When Pb2ZrTaO6 (space group Fm-3m) is calculated with MACE-MPA-0 (machine-learned potential), the longitudinal wave speed cL in a polycrystal is 4.975 km s⁻¹, the transverse elastic wave velocity in the polycrystal is 2.449 km s⁻¹ and the θD from elastic constants is 337.5 K.
We ran DFT-PBEsol on rutile palladium(IV) oxide and found that its unit-cell parameter a is 4.510 Å, its cell parameter along the c axis is 3.165 Å, its ρ_calc is 7.140 g/cc and its average nearest-neighbor distance is 1.968 Å. Measurements on it find a = 4.483, c = 3.101 Å (rutile) and a density of 7.44 g/cm³ (rutile, powder, pycnometric).